Task: estimate the GGA-PBE result for NdRu2Zn2B (#123).
Answer: formation energy -0.36 eV/atom

Q: What does GGA-PBE give for Li2CeAs2 (#164)?
A: The density is 4.66 g/cm³, the energy above competing phases is -17 meV/atom and the cohesive energy is 3.70 eV/atom.

Task: estimate the r²SCAN result for MnGeTe3 (#9).
Answer: volume 33.1 Å³/atom

Task: estimate the r²SCAN+rVV10 result for MnBe2P2 (#72).
Answer: formation energy -0.34 eV/atom

Task: estimate the HSE06+D3 result for Hg3C2H2 (#199).
Answer: theoretical band gap 3.89 eV

Q: What does r²SCAN give for Mo2Mn3Al (#194)?
A: The volume is 13.8 Å³/atom.

Task: estimate the HSE result for CaY2O4 (Fd-3m).
Answer: formation energy -3.47 eV/atom

Q: What does r²SCAN give for RbLaO2 (#166)?
A: The theoretical band gap is 3.87 eV.